DFT results

At the harmonic transition-state theory on r2SCAN+rVV10//rev-vdW-DF2 level, the elementary step cyclo[CCH2CH2CHCHCHCH2CH]* + O* -> cyclo[CCH2CH2CCHCH2CHCH]* + OH* on the Ir(100) surface (remark: the same calculation in rev-vdW-DF2 missed its lab check on barriers) shows a log10 of the forward rate constant in s⁻¹ (200 °C, per site at unit coverages) of 5.7, a log10 of the forward rate constant in s⁻¹ (300 °C, per site at unit coverages) of 6.9, a log10 of the forward rate constant in s⁻¹ (400 °C, per site at unit coverages) of 7.7 and a log10 of the backward rate constant in s⁻¹ (300 °C, per site at unit coverages) of 1.6. At the harmonic transition-state theory on optB88-vdW//rev-vdW-DF2 level, the reaction HCOOH* → COOH* + H* on Rh(111) precovered with 1.9 (EtCp) per nm² (1.57 nm² cell) (remark: the same calculation in rev-vdW-DF2 missed its lab check on clean surfaces' barriers) shows a log10 of the forward rate constant in s⁻¹ (200 °C) of 7.9, a log10 of the forward rate constant in s⁻¹ (300 °C) of 8.8, a log10 of the forward rate constant in s⁻¹ (400 °C) of 9.4 and a log10 of the backward rate constant in s⁻¹ (300 °C, per site at unit coverages) of 3.3. At the harmonic transition-state theory on r2SCAN+rVV10//rev-vdW-DF2 level, the reaction Mo(CH2CHCH2)Cp(CO)2* → Mo(CH2CHCH2)(CO)2* + (Cp)* on Mo(111) (remark: the same calculation in rev-vdW-DF2 missed its lab check on barriers; the barrier may be far too high, as the path may not begin at the reactant's lowest pose; only an estimate, as no saddle converged) shows a log10 of the forward rate constant in s⁻¹ (200 °C) of -0.9, a log10 of the forward rate constant in s⁻¹ (300 °C) of 1.7, a log10 of the forward rate constant in s⁻¹ (400 °C) of 3.6, a log10 of the backward rate constant in s⁻¹ (300 °C, per site at unit coverages) of -8.3 and a log10 of the reaction probability per collision from the gas (300 °C) of 0.0. According to harmonic transition-state theory on optB88-vdW//rev-vdW-DF2, the reaction Ru(cymene)(chd)* → Ru(cyclo[CH2CHCHCHCHCH])(cymene)* + H* on Ru(10-15) precovered with 5.9 NH per nm² (1.69 nm² cell, chd: 1,3-cyclohexadiene, cymene: p-cymene) (remark: the same calculation in rev-vdW-DF2 missed its lab check on clean surfaces' barriers; the layer rearranges into a higher form than its reference, and a lower one may exist; an adsorbate's ring lies on the surface, and has nearly left its metal; an adsorbed state may be short-lived; the search may have missed a lower arrangement of the layer; may be too fast, as any rise to the separated fragments isn't counted) has a log10 of the forward rate constant in s⁻¹ (200 °C) of 11.1, a log10 of the forward rate constant in s⁻¹ (300 °C) of 11.5 and a log10 of the forward rate constant in s⁻¹ (400 °C) of 11.8.